Simulation summary

Crystal & Space group & Case & Theory & Remark & Result \\
\hline
uncovered (111) face of iridium & - & O atom (bonded to C and Ti) of intact adsorbed Ti(OiPr)4, adsorbate coverage of 0.63 per nm² & PBEsol ΔSCF on r2SCAN+rVV10 geometries & not checked against measurements; a charge-transfer final state, so the main line may lie higher & core-level O 1s binding-energy shift (relative to O bonded to C and Ti in gaseous Ti(OiPr)4, after adding the adsorbate-free surface's work function) 0.65 eV \\
gallium zinc oxide (amorphous, 2 Ga per 1 Zn) & - & O atom (bonded to 2 Ga and 2 Zn; 2.74 Å from the defect) at interstitial H (charge +1; as a hydroxyl; nearest metals Ga at 2.5 Å, Ga at 2.6 Å, Ga at 2.7 Å, Zn at 2.9 Å and Ga at 2.9 Å) & r²SCAN & such values missed their lab check; a learned potential made the glass; includes a lasting rearrangement of the glass & NQCC C_Q for ¹⁷O -4.50 MHz; electric-field-gradient (EFG) asymmetry η 0.27 \\
In-Ga-Zn oxide (amorphous, 1:4:1 metal atomic ratio) & - & O atom (bonded to 1 In and 2 Ga at 1.84 to 2.08 Å) (the higher in coupling of 2 such), defect-free quenched configuration #6 & r2SCAN with semicore states & such values missed their lab check; a learned potential made the glass & NQCC C_Q for ¹⁷O 6.55 MHz \\
BN & F-43m & interstitial Fe, charge +2 & HSE06 (partly with r2SCAN force constants) + T-matrix & not checked against measurements; the defect's scattering is probably a little low; a charged defect's resonance can depend on the cell's size; from a small supercell, whose images affect the defect strongly; rough, as a distortion around the defect is nearly unstable & lowest resonant phonon-scattering frequency, sharp or broad, from the scattering phase shifts 3.4 THz \\